oxidative addition PtCl2(CO)(g) + HF(g) → PtHCl2F(CO)(g)
functional: ωB97X-D3(BJ)
net charge on the Pt atom in reactant 1 by Hirshfeld partitioning: 0.41 e
length of the reacting F–H bond in the second reactant: 0.93 Å
Mayer's bond order for the reacting fluorine-hydrogen bond in the second-listed reactant: 0.97
Hirshfeld charge on F in the second reactant: -0.22 e